Relaxed structures from a DFT study of Co on Ge's site at the Lomer edge dislocation in Ge (Fd-3m)

They can include metastable forms and reference structures, such as a clean host or a free molecule. Learned potentials proposed many of the starting structures, and made any amorphous part.

The defect in the dipole's cell (CoGe559, charge -1, net moment 2 μB), relaxed in r2SCAN:
560
Lattice="19.962 -20.1924 -2.0262 19.9653 20.1924 1.9898 0 0 16.0607" pbc="T T T"
Ge 20.029 -18.034 -0.018
Ge 18.145 -16.552 -0.018
Ge 22.139 -16.592 -0.021
Ge 20.482 -12.271 -0.019
Ge 24.497 -12.271 -0.024
Ge 16.579 -12.21 -0.015
Ge 12.646 -12.089 -0.012
Ge 14.652 -10.766 -0.013
Ge 18.553 -10.791 -0.016
Ge 22.494 -10.821 -0.022
Ge 26.567 -10.849 -0.025
Ge 8.646 -6.769 -0.008
Ge 12.64 -6.77 -0.011
Ge 16.519 -6.606 -0.014
Ge 20.399 -6.486 -0.02
Ge 24.431 -6.448 -0.025
Ge 28.559 -6.309 -0.028
Ge 32.66 -6.313 -0.03
Ge 10.643 -5.472 -0.009
Ge 6.781 -5.261 -0.007
Ge 14.506 -5.264 -0.011
Ge 18.357 -5.055 -0.016
Ge 22.34 -5.027 -0.02
Ge 26.404 -4.953 -0.024
Ge 34.815 -4.957 -0.032
Ge 30.613 -4.78 -0.029
Ge 9.402 -1.307 -0.009
Ge 11.896 -1.307 -0.009
Ge 5.633 -0.819 -0.003
Ge 15.668 -0.816 -0.013
Ge 1.597 -0.744 -0.002
Ge 19.716 -0.73 -0.009
Ge 37.48 -0.691 -0.035
Ge 23.788 -0.647 -0.009
Ge 27.806 -0.588 -0.049
Ge 33.368 -0.553 -0.03
Ge 25.677 0.885 0.109
Ge 19.673 -19.444 1.99
Ge 22.326 -15.157 1.986
Ge 18.342 -15.133 1.989
Ge 20.383 -13.7 1.987
Ge 24.419 -13.739 1.983
Ge 16.505 -13.583 1.992
Ge 10.638 -9.427 1.998
Ge 14.657 -9.424 1.994
Ge 18.558 -9.395 1.991
Ge 22.499 -9.366 1.985
Ge 26.57 -9.343 1.982
Ge 30.609 -9.338 1.979
Ge 8.627 -8.1 2
Ge 12.651 -8.103 1.996
Ge 16.583 -7.978 1.993
Ge 20.488 -7.915 1.988
Ge 24.501 -7.917 1.983
Ge 28.585 -7.827 1.98
Ge 10.646 -4.17 1.998
Ge 6.871 -3.899 2
Ge 14.424 -3.901 1.996
Ge 18.182 -3.635 1.99
Ge 22.172 -3.589 1.986
Ge 26.28 -3.487 1.981
Ge 34.943 -3.493 1.976
Ge 30.602 -3.246 1.979
Ge 8.874 -2.595 1.998
Ge 12.419 -2.598 1.998
Ge 5.19 -2.217 2.004
Ge 16.104 -2.219 1.993
Ge 20.061 -2.152 1.99
Ge 24.084 -2.097 1.984
Ge 37.14 -2.111 1.972
Ge 28.254 -1.962 1.982
Ge 32.966 -1.975 1.976
Ge 8.275 1.973 2.002
Ge 13.036 1.973 1.995
Ge 4.097 2.114 2.005
Ge 17.235 2.119 1.992
Ge 21.339 2.2 1.987
Co 25.232 2.216 1.985
Ge 36.028 2.221 1.974
Ge 28.737 2.557 1.98
Ge 32.325 2.611 1.979
Ge 10.652 3.24 1.998
Ge 6.299 3.495 2.001
Ge 15.015 3.494 1.995
Ge 19.168 3.599 1.991
Ge 23.308 3.628 1.987
Ge 26.723 3.911 1.988
Ge 34.343 3.904 1.977
Ge 30.52 4.161 1.98
Ge 8.62 7.826 1.999
Ge 12.675 7.825 1.997
Ge 16.759 7.919 1.994
Ge 20.764 7.923 1.989
Ge 24.663 7.978 1.984
Ge 28.582 8.104 1.983
Ge 10.647 9.332 1.998
Ge 14.688 9.341 1.995
Ge 18.757 9.373 1.992
Ge 22.693 9.402 1.986
Ge 26.581 9.43 1.984
Ge 30.599 9.427 1.981
Ge 24.735 13.588 1.984
Ge 16.827 13.741 1.993
Ge 20.858 13.704 1.99
Ge 22.897 15.137 1.987
Ge 18.917 15.161 1.99
Ge 25.68 0.891 3.865
Ge 20.038 -18.035 3.997
Ge 18.158 -16.551 3.997
Ge 22.144 -16.591 3.994
Ge 20.482 -12.271 3.996
Ge 24.497 -12.271 3.991
Ge 16.579 -12.211 4
Ge 12.645 -12.093 4
Ge 14.65 -10.768 3.999
Ge 18.553 -10.792 3.998
Ge 22.494 -10.821 3.992
Ge 26.568 -10.849 3.989
Ge 8.646 -6.77 4.008
Ge 12.64 -6.771 4.004
Ge 16.519 -6.606 4.001
Ge 20.399 -6.486 3.995
Ge 24.431 -6.448 3.991
Ge 28.559 -6.309 3.989
Ge 32.66 -6.313 3.987
Ge 10.643 -5.472 4.006
Ge 6.782 -5.261 4.008
Ge 14.506 -5.264 4.003
Ge 18.357 -5.055 3.997
Ge 22.34 -5.027 3.992
Ge 26.404 -4.953 3.988
Ge 34.815 -4.958 3.984
Ge 30.613 -4.78 3.988
Ge 9.401 -1.307 4.006
Ge 11.896 -1.307 4.004
Ge 5.633 -0.819 4.011
Ge 15.666 -0.816 3.997
Ge 1.597 -0.743 4.013
Ge 19.715 -0.73 3.989
Ge 37.48 -0.69 3.979
Ge 23.789 -0.643 3.974
Ge 27.807 -0.587 4.013
Ge 33.368 -0.553 3.982
Ge 7.864 0.557 4.009
Ge 13.435 0.556 4.003
Ge 3.755 0.695 4.013
Ge 17.549 0.695 3.997
Ge 21.611 0.756 3.981
Ge 35.599 0.821 3.982
Ge 29.336 1.285 3.99
Ge 31.827 1.311 3.984
Ge 10.649 4.775 4.006
Ge 6.433 4.958 4.009
Ge 14.866 4.957 4.001
Ge 18.934 5.036 3.993
Ge 22.89 5.05 3.961
Ge 26.715 5.267 4.005
Ge 34.457 5.266 3.983
Ge 30.584 5.469 3.984
Ge 8.594 6.306 4.006
Ge 12.703 6.304 4.003
Ge 16.839 6.45 4
Ge 20.868 6.5 3.999
Ge 24.71 6.619 4.004
Ge 28.592 6.771 3.989
Ge 32.587 6.766 3.981
Ge 14.687 10.845 4.003
Ge 18.755 10.825 4
Ge 22.693 10.797 3.993
Ge 26.589 10.77 3.992
Ge 24.665 12.217 3.992
Ge 16.753 12.274 4.001
Ge 20.764 12.276 3.997
Ge 12.674 12.361 4.004
Ge 19.096 16.596 3.998
Ge 23.081 16.555 3.996
Ge 21.202 18.039 3.995
Ge 19.676 -19.443 6.005
Ge 22.328 -15.157 6.002
Ge 18.346 -15.133 6.005
Ge 20.386 -13.699 6.003
Ge 24.42 -13.739 5.999
Ge 16.508 -13.582 6.008
Ge 10.638 -9.429 6.013
Ge 14.656 -9.426 6.008
Ge 18.557 -9.396 6.006
Ge 22.497 -9.368 6
Ge 26.57 -9.345 5.997
Ge 30.61 -9.339 5.995
Ge 8.629 -8.1 6.016
Ge 12.652 -8.104 6.011
Ge 16.582 -7.98 6.007
Ge 20.486 -7.916 6.002
Ge 24.5 -7.919 5.997
Ge 28.584 -7.83 5.995
Ge 10.647 -4.17 6.013
Ge 6.871 -3.899 6.015
Ge 14.424 -3.901 6.01
Ge 18.182 -3.632 6.001
Ge 22.173 -3.58 5.991
Ge 26.281 -3.492 5.998
Ge 34.945 -3.493 5.991
Ge 30.613 -3.253 6.004
Ge 8.874 -2.595 6.013
Ge 12.42 -2.597 6.012
Ge 5.191 -2.216 6.018
Ge 16.104 -2.216 6.007
Ge 20.062 -2.144 5.998
Ge 24.093 -2.087 5.984
Ge 37.142 -2.11 5.987
Ge 28.264 -1.985 6.002
Ge 32.971 -1.973 5.991
Ge 8.274 1.973 6.016
Ge 13.024 1.972 6.009
Ge 4.1 2.114 6.02
Ge 17.201 2.114 6.004
Ge 21.229 2.158 5.992
Ge 25.156 2.172 5.956
Ge 36.049 2.22 5.988
Ge 28.819 2.598 5.988
Ge 32.366 2.599 5.99
Ge 10.648 3.238 6.013
Ge 6.3 3.496 6.016
Ge 14.998 3.494 6.009
Ge 19.119 3.6 6.001
Ge 23.107 3.644 5.982
Ge 26.806 3.889 6.001
Ge 34.369 3.904 5.99
Ge 30.591 4.171 5.994
Ge 8.62 7.826 6.014
Ge 12.675 7.824 6.011
Ge 16.76 7.918 6.008
Ge 20.766 7.924 6.004
Ge 24.662 7.991 6.006
Ge 28.584 8.103 5.999
Ge 10.648 9.332 6.013
Ge 14.689 9.34 6.01
Ge 18.756 9.373 6.009
Ge 22.69 9.408 6.005
Ge 26.586 9.433 6.002
Ge 30.599 9.426 5.994
Ge 24.735 13.588 6
Ge 16.827 13.741 6.009
Ge 20.858 13.704 6.005
Ge 22.897 15.138 6.003
Ge 18.917 15.161 6.006
Ge 20.04 -18.035 8.012
Ge 18.161 -16.55 8.012
Ge 22.146 -16.591 8.009
Ge 20.483 -12.271 8.012
Ge 24.497 -12.272 8.007
Ge 16.58 -12.21 8.016
Ge 12.651 -12.088 8.019
Ge 14.654 -10.765 8.017
Ge 18.554 -10.791 8.014
Ge 22.494 -10.821 8.008
Ge 26.568 -10.85 8.004
Ge 8.648 -6.768 8.023
Ge 12.64 -6.772 8.019
Ge 16.519 -6.606 8.015
Ge 20.399 -6.483 8.006
Ge 24.428 -6.452 8.005
Ge 28.559 -6.312 8.004
Ge 32.663 -6.317 8.004
Ge 10.645 -5.471 8.021
Ge 6.783 -5.26 8.023
Ge 14.506 -5.264 8.018
Ge 18.357 -5.053 8.011
Ge 22.342 -5.023 8.002
Ge 26.401 -4.958 8.004
Ge 34.815 -4.957 7.998
Ge 30.616 -4.788 8.005
Ge 9.401 -1.307 8.021
Ge 11.894 -1.308 8.02
Ge 5.634 -0.819 8.026
Ge 15.662 -0.819 8.015
Ge 1.6 -0.744 8.028
Ge 19.7 -0.742 8.01
Ge 23.739 -0.692 8.005
Ge 37.485 -0.69 7.995
Ge 27.83 -0.563 8.002
Ge 33.378 -0.554 7.998
Ge 7.864 0.557 8.024
Ge 13.431 0.556 8.017
Ge 3.757 0.696 8.028
Ge 17.54 0.696 8.012
Ge 21.582 0.754 8.005
Ge 25.609 0.832 8.001
Ge 35.607 0.823 7.996
Ge 29.351 1.313 7.999
Ge 31.844 1.313 8.001
Ge 10.648 4.774 8.02
Ge 6.433 4.958 8.024
Ge 14.863 4.956 8.017
Ge 18.929 5.032 8.009
Ge 22.903 5.05 8
Ge 26.739 5.26 8.003
Ge 34.462 5.266 7.999
Ge 30.6 5.474 8.001
Ge 8.594 6.306 8.022
Ge 12.702 6.304 8.019
Ge 16.837 6.45 8.015
Ge 20.868 6.492 8.01
Ge 24.732 6.611 8.007
Ge 28.601 6.77 8.005
Ge 32.597 6.773 8
Ge 14.688 10.844 8.018
Ge 18.755 10.824 8.016
Ge 22.692 10.801 8.011
Ge 26.59 10.772 8.009
Ge 24.665 12.218 8.008
Ge 16.753 12.274 8.017
Ge 20.763 12.278 8.013
Ge 12.675 12.36 8.02
Ge 19.097 16.597 8.013
Ge 23.082 16.557 8.01
Ge 21.203 18.04 8.01
Ge 19.676 -19.443 10.02
Ge 22.328 -15.157 10.018
Ge 18.346 -15.133 10.021
Ge 20.386 -13.699 10.018
Ge 24.42 -13.739 10.014
Ge 16.508 -13.582 10.024
Ge 10.638 -9.43 10.03
Ge 14.657 -9.425 10.026
Ge 18.558 -9.393 10.021
Ge 22.497 -9.368 10.016
Ge 26.569 -9.345 10.012
Ge 30.61 -9.34 10.01
Ge 8.629 -8.099 10.03
Ge 12.652 -8.104 10.029
Ge 16.583 -7.977 10.025
Ge 20.489 -7.912 10.018
Ge 24.499 -7.92 10.014
Ge 28.584 -7.831 10.011
Ge 10.646 -4.17 10.029
Ge 6.871 -3.899 10.03
Ge 14.423 -3.901 10.027
Ge 18.178 -3.636 10.02
Ge 22.161 -3.597 10.015
Ge 26.273 -3.497 10.012
Ge 34.945 -3.494 10.006
Ge 30.607 -3.247 10.009
Ge 8.874 -2.595 10.029
Ge 12.419 -2.597 10.028
Ge 5.191 -2.216 10.034
Ge 16.102 -2.217 10.023
Ge 20.056 -2.15 10.02
Ge 24.076 -2.109 10.015
Ge 37.142 -2.109 10.002
Ge 28.242 -1.969 10.013
Ge 32.972 -1.972 10.006
Ge 8.274 1.973 10.032
Ge 13.023 1.971 10.025
Ge 4.101 2.114 10.036
Ge 17.196 2.112 10.022
Ge 21.216 2.154 10.018
Ge 25.156 2.211 10.016
Ge 36.052 2.221 10.004
Ge 28.827 2.599 10.01
Ge 32.373 2.599 10.01
Ge 10.648 3.239 10.028
Ge 6.3 3.496 10.031
Ge 14.995 3.494 10.025
Ge 19.111 3.602 10.021
Ge 23.089 3.645 10.019
Ge 26.824 3.904 10.014
Ge 34.374 3.906 10.008
Ge 30.599 4.173 10.01
Ge 8.62 7.825 10.03
Ge 12.675 7.823 10.027
Ge 16.76 7.916 10.023
Ge 20.769 7.917 10.019
Ge 24.664 7.98 10.015
Ge 28.589 8.101 10.013
Ge 10.648 9.331 10.028
Ge 14.69 9.339 10.025
Ge 18.759 9.369 10.022
Ge 22.693 9.402 10.016
Ge 26.588 9.428 10.015
Ge 30.602 9.426 10.011
Ge 24.736 13.59 10.014
Ge 16.827 13.742 10.024
Ge 20.858 13.707 10.02
Ge 22.898 15.139 10.017
Ge 18.917 15.163 10.02
Ge 20.038 -18.035 12.028
Ge 18.158 -16.551 12.028
Ge 22.144 -16.591 12.025
Ge 20.482 -12.271 12.027
Ge 24.496 -12.272 12.022
Ge 16.579 -12.21 12.031
Ge 12.645 -12.093 12.037
Ge 14.65 -10.768 12.035
Ge 18.553 -10.791 12.029
Ge 22.493 -10.821 12.024
Ge 26.567 -10.85 12.02
Ge 8.646 -6.77 12.038
Ge 12.64 -6.77 12.035
Ge 16.52 -6.604 12.033
Ge 20.399 -6.484 12.028
Ge 24.429 -6.452 12.021
Ge 28.559 -6.312 12.017
Ge 32.663 -6.318 12.012
Ge 10.643 -5.472 12.037
Ge 6.782 -5.261 12.038
Ge 14.506 -5.263 12.035
Ge 18.358 -5.051 12.031
Ge 22.341 -5.025 12.029
Ge 26.402 -4.958 12.021
Ge 34.816 -4.957 12.013
Ge 30.616 -4.788 12.013
Ge 9.401 -1.307 12.037
Ge 11.894 -1.308 12.036
Ge 5.634 -0.819 12.042
Ge 15.662 -0.819 12.031
Ge 1.6 -0.744 12.044
Ge 19.699 -0.743 12.03
Ge 23.739 -0.693 12.025
Ge 37.485 -0.691 12.01
Ge 27.83 -0.564 12.024
Ge 33.378 -0.554 12.014
Ge 7.864 0.557 12.04
Ge 13.431 0.557 12.033
Ge 3.757 0.696 12.043
Ge 17.539 0.696 12.031
Ge 21.582 0.753 12.03
Ge 25.608 0.831 12.031
Ge 35.607 0.823 12.012
Ge 29.352 1.312 12.021
Ge 31.844 1.313 12.018
Ge 10.648 4.774 12.037
Ge 6.433 4.958 12.04
Ge 14.863 4.956 12.034
Ge 18.929 5.032 12.032
Ge 22.904 5.05 12.037
Ge 26.738 5.259 12.025
Ge 34.462 5.266 12.017
Ge 30.6 5.473 12.019
Ge 8.594 6.306 12.037
Ge 12.702 6.304 12.035
Ge 16.836 6.45 12.032
Ge 20.868 6.492 12.03
Ge 24.732 6.611 12.023
Ge 28.601 6.769 12.022
Ge 32.596 6.772 12.016
Ge 14.69 10.841 12.033
Ge 18.755 10.825 12.028
Ge 22.693 10.801 12.021
Ge 26.591 10.772 12.019
Ge 24.666 12.218 12.021
Ge 16.753 12.273 12.03
Ge 20.763 12.278 12.025
Ge 12.678 12.355 12.034
Ge 19.097 16.596 12.029
Ge 23.082 16.556 12.026
Ge 21.203 18.04 12.026
Ge 19.673 -19.444 14.035
Ge 22.326 -15.157 14.033
Ge 18.341 -15.133 14.037
Ge 20.383 -13.7 14.034
Ge 24.419 -13.739 14.03
Ge 16.504 -13.582 14.039
Ge 10.638 -9.427 14.044
Ge 14.656 -9.424 14.04
Ge 18.557 -9.396 14.037
Ge 22.498 -9.368 14.031
Ge 26.569 -9.345 14.027
Ge 30.61 -9.339 14.024
Ge 8.627 -8.1 14.046
Ge 12.651 -8.103 14.042
Ge 16.583 -7.978 14.039
Ge 20.487 -7.916 14.034
Ge 24.5 -7.919 14.03
Ge 28.584 -7.83 14.026
Ge 10.646 -4.17 14.044
Ge 6.871 -3.899 14.046
Ge 14.424 -3.9 14.043
Ge 18.183 -3.631 14.039
Ge 22.172 -3.584 14.038
Ge 26.281 -3.493 14.025
Ge 34.945 -3.493 14.022
Ge 30.614 -3.254 14.016
Ge 8.874 -2.595 14.044
Ge 12.419 -2.597 14.044
Ge 5.191 -2.217 14.049
Ge 16.105 -2.216 14.04
Ge 20.062 -2.145 14.043
Ge 24.09 -2.092 14.046
Ge 37.142 -2.11 14.018
Ge 28.265 -1.986 14.023
Ge 32.971 -1.973 14.021
Ge 8.274 1.973 14.047
Ge 13.025 1.972 14.042
Ge 17.201 2.113 14.04
Ge 21.229 2.157 14.042
Ge 36.049 2.22 14.021
Ge 28.819 2.596 14.032
Ge 32.366 2.598 14.029
Ge 10.648 3.238 14.044
Ge 6.299 3.495 14.047
Ge 14.998 3.494 14.042
Ge 19.118 3.6 14.042
Ge 26.805 3.887 14.027
Ge 34.369 3.904 14.025
Ge 30.591 4.17 14.026
Ge 8.62 7.825 14.045
Ge 12.675 7.823 14.043
Ge 16.759 7.917 14.04
Ge 20.765 7.924 14.034
Ge 24.661 7.991 14.024
Ge 28.582 8.101 14.028
Ge 10.648 9.33 14.044
Ge 14.69 9.339 14.041
Ge 18.756 9.373 14.035
Ge 22.69 9.408 14.028
Ge 26.585 9.433 14.027
Ge 30.598 9.424 14.029
Ge 24.736 13.588 14.029
Ge 16.827 13.741 14.038
Ge 20.859 13.704 14.035
Ge 22.897 15.138 14.032
Ge 18.917 15.161 14.036
Ge 4.1 2.114 14.051
Ge 25.156 2.168 14.077
Ge 23.107 3.643 14.055
Ge 13.435 0.556 16.049
Ge 17.55 0.695 16.047
Ge 35.599 0.821 16.026
Ge 29.335 1.284 16.03
Ge 31.826 1.311 16.035
Ge 14.865 4.957 16.049
Ge 18.933 5.036 16.049
Ge 26.712 5.262 16.024
Ge 34.456 5.266 16.032
Ge 30.583 5.468 16.036
Ge 16.838 6.45 16.048
Ge 20.867 6.5 16.04
Ge 24.71 6.618 16.026
Ge 28.589 6.768 16.04
Ge 32.586 6.766 16.036
Ge 14.687 10.845 16.048
Ge 18.755 10.825 16.045
Ge 22.693 10.798 16.039
Ge 26.589 10.77 16.037
Ge 24.664 12.217 16.037
Ge 16.753 12.274 16.046
Ge 20.764 12.276 16.041
Ge 12.674 12.361 16.049
Ge 19.097 16.596 16.044
Ge 23.082 16.555 16.041
Ge 21.203 18.04 16.041
Ge 7.864 0.557 16.055
Ge 3.755 0.695 16.059
Ge 21.612 0.755 16.054
Ge 10.648 4.775 16.051
Ge 6.432 4.958 16.055
Ge 22.888 5.05 16.074
Ge 8.593 6.306 16.053
Ge 12.702 6.304 16.05
